compound & space group & functional & refractive index at long wavelengths & electronic permittivity & refractive index at 589 nm & birefringence at long wavelengths & birefringence at 589 nm & onset of direct absorption at 1 per μm [eV] \\
\hline
trigonal Ba1 Ga1 H1 Si1 & P3m1, #156 & r2SCAN shifted to the HSE06 gap & 3.58 & 12.8 & 4.34 & 0.465 & 0.846 & 1.54 \\